Computed values

formula; system; theory; remark; result
surface reaction Al(CH3)2Cl* + ScBr3* ⟶ Al(CH3)2BrCl* + ScBr2* on the Al/Sc-terminated Al3Sc(111) slab; -; r2SCAN+rVV10//rev-vdW-DF2; this method puts whole depositions too far uphill; ΔE_rxn (species adsorbed separately) 1.14 eV
bare Ru(0001) slab; "reaction [S]* + Hf(NMe2)4 → NMe2* + [S]Hf(NMe2)3* (Hf(NMe2)4 = tetrakis(dimethylamido)hafnium) at a full inhibitor layer of benzenethiol (bound by PhSH → C6H5* + S* + ½ H2; 1.9 per nm²), surface cell area 1.57 nm²"; rev-vdW-DF2//r2SCAN+rVV10; not checked against measurements; "reaction energy before product desorption, relative to the separated reactants 0.97 eV; net reaction energy with reactants and products at infinite separation 3.95 eV"
cleavage of CH2CH* into CH2* and CH* on MnP-type RhSi(011) terminated by Si (axis convention b < a < c); -; RPBE//rev-vdW-DF2; not checked against measurements; ΔE_rxn (species adsorbed separately) 1.18 eV
bond scission of adsorbed CH2C(CH2)NH that gives CH2C(CH2)N* and H* on copper (111); -; r2SCAN+rVV10//rev-vdW-DF2; not checked against measurements; ΔE_rxn (species adsorbed separately) 0.55 eV
H2O* + Cl* → HCl* + OH* on Si-terminated NiSi2(111); -; r2SCAN+rVV10//rev-vdW-DF2; not checked against measurements; ΔE_rxn (species adsorbed separately) 0.27 eV
reaction SiN(CH3)2* + H* → HN(CH3)2* + Si* on Mo/Si-terminated tetragonal MoSi2(110); -; rev-vdW-DF2; not checked against measurements; ΔE_rxn (species adsorbed separately) -0.29 eV
a-Al2O3 slab with 7.2 surface OH per nm²; "reaction [C2H5O]* + MoOCl4 → Cl* + [C2H5O]MoOCl3 at a full inhibitor layer of ethanol (bound by EtOH + OH* → C2H5O* + H2O; 5.4 per nm²), surface cell area 1.11 nm²"; HSE06-D3(BJ)//r2SCAN+rVV10; "not checked against measurements; one patch of a glass that a learned potential made; the slab has a lower form"; "reaction energy before product desorption, relative to the separated reactants -0.84 eV; net reaction energy with reactants and products at infinite separation -0.60 eV"
the reaction cyclo[CH(SiCl2)CHCHCHCH]* → (Cp)* + SiCl2* on Si-terminated IrSi(011) (axes b < a < c); -; optB88-vdW//rev-vdW-DF2; not checked against measurements; ΔE_rxn (species adsorbed separately) 0.34 eV